{"compound": "sodium lithium scandium selenide (NaLiSc2Se4)", "space_group": "I-4", "method": "LDA", "formation energy [eV per atom]": -1.36}
{"compound": "BaAuInGa2 intermetallic", "space_group": "Imm2", "method": "r2SCAN-L", "remark": "doubtful: it includes the strain energy of another functional's geometry", "formation energy [eV per atom]": -0.54}
{"compound": "barium manganese bismuth arsenide (BaMn2BiAs)", "space_group": "I4mm", "method": "SevenNet-0 (machine-learned potential)", "remark": "not the ground state", "formation energy [eV per atom]": -0.38}
{"compound": "barium iridium rhodium oxide (BaIrRhO6)", "space_group": "P312", "method": "HSE06", "formation energy [eV per atom]": -1.17}
{"compound": "Ba4Pt4Zn3Cd intermetallic", "space_group": "Imm2", "method": "r2SCAN", "formation energy [eV per atom]": -0.71}
{"compound": "vanadium phosphide (VP2)", "space_group": "C2/m", "method": "LDA", "remark": "doubtful: it includes the strain energy of another functional's geometry", "formation energy [eV per atom]": -0.74}
{"compound": "CsH6IrKRb", "space_group": "F-43m", "method": "BEEF-vdW", "formation energy [eV per atom]": -0.29}
{"compound": "manganese osmium silicide (Mn2OsSi)", "space_group": "Pmmm", "method": "RPA@PBEsol", "remark": "doubtful: it includes the strain energy of another functional's geometry", "formation energy [eV per atom]": -0.24}
{"compound": "Sr4MgAsP7", "space_group": "Cm", "method": "PBEsol", "formation energy [eV per atom]": -0.80}
{"compound": "tungsten niobium germanide (WNbGe2)", "space_group": "P-6m2", "method": "HSE06", "remark": "doubtful: it includes the strain energy of another functional's geometry", "formation energy [eV per atom]": -0.02}
{"compound": "TiCr3", "space_group": "Immm", "method": "SevenNet-0 (machine-learned potential)", "remark": "doubtful: it relaxed to a cell whose proportions differ from the given one's by over 8%", "formation energy [eV per atom]": -0.03}
{"compound": "yttrium hafnium nitride (YHfN2)", "space_group": "R-3m", "method": "PET-OMAD-S (machine-learned potential)", "formation energy [eV per atom]": -1.99}
{"compound": "CaO8SZr2", "space_group": "Cmmm", "method": "LAK", "remark": "doubtful: it includes the strain energy of another functional's geometry", "formation energy [eV per atom]": -2.61}
{"compound": "scandium aluminum nitride (ScAl5N6)", "space_group": "P-4m2", "method": "BLYP", "remark": "doubtful: it includes the strain energy of another functional's geometry", "formation energy [eV per atom]": -1.51}
{"compound": "Hf2RuPd", "space_group": "Fm-3m", "method": "MS2", "formation energy [eV per atom]": -0.66}
{"compound": "hafnium zirconium molybdenum nitride (HfZr2MoN4)", "space_group": "I4/mmm", "method": "r2SCAN", "formation energy [eV per atom]": -1.50}